{"compound": "WGeSi", "space_group": "Cm", "system": "Al incorporated on the Ge sublattice (AlGe) (site 2 of 5), 1 in 15", "method": "PET-OMAD-S (machine-learned potential)", "substitution energy [eV]": -0.5}
{"compound": "In2GaAl3N6", "space_group": "P3m1", "system": "Si incorporated on the Al sublattice (SiAl) (site 2 of 3), 1 in 9", "method": "LDA", "remark": "doubtful: it includes the strain energy of another functional's geometry", "substitution energy [eV]": 1.6}
{"compound": "Ga2AlAsSb2", "space_group": "P3m1", "system": "Ge incorporated on the Sb sublattice (GeSb) (next to 3 Al and 1 Ga), 1 in 8", "method": "r2SCAN", "remark": "doubtful: it includes the strain energy of another functional's geometry", "substitution energy [eV]": 0.7}
{"compound": "Al4Se3S", "space_group": "P3m1", "system": "Ge substituting for Al (site 3 of 4), 1 in 16", "method": "optB88-vdW", "remark": "doubtful: it includes the strain energy of another functional's geometry", "substitution energy [eV]": 2.0}